DFT results

Within DFT-PBEsol, randomly placed Cu atoms on W sites in W [Im-3m] (12.0 per 100 lattice sites) is found to have a root-mean-square displacement of the atoms from their lattice sites of 0.05 Å and a largest principal strain against the perfect crystal at equal volume (in any cell, uncertain by up to 2 points) of 0.3 %. Randomly distributed Cu vacancies in Cu2Al3 [#164] (c = 6.0/100 per lattice site, or 15% relative to Cu sites only) was studied in DFT-PBEsol, where its root-mean-square displacement of the atoms from their lattice sites equals 0.12 Å and its largest principal strain against the perfect crystal at equal volume (in any cell, uncertain by up to 2 points) equals 0.5 %. A random distribution of Br on the Al sublattice of aluminium (Al) [#225] (5.8 defects per 100 lattice sites) was studied in DFT-PBEsol (remark: the lattice partly rebuilt itself on relaxing; a cell changed shape, which a film might not allow), where its root-mean-square displacement of the atoms from their lattice sites equals 0.46 Å and its largest principal strain against the perfect crystal at equal volume (in any cell, uncertain by up to 2 points) equals 8.8 %. Within DFT-PBEsol, a random distribution of Ru on the Ti sublattice of titanium disilicide (TiSi2) [#70] (c = 2.9/100 per lattice site, or 9% relative to Ti sites only) is found to have a root-mean-square displacement of the atoms from their lattice sites of 0.03 Å and a largest principal strain against the perfect crystal at equal volume (in any cell, uncertain by up to 2 points) of 0.3 %. Within DFT-PBEsol, a random distribution of Hf on the Mo sublattice of molybdenum (Mo) [#229] (12.0 defects per 100 lattice sites) is found to have a root-mean-square displacement of the atoms from their lattice sites of 0.05 Å and a largest principal strain against the perfect crystal at equal volume (in any cell, uncertain by up to 2 points) of 0.1 %.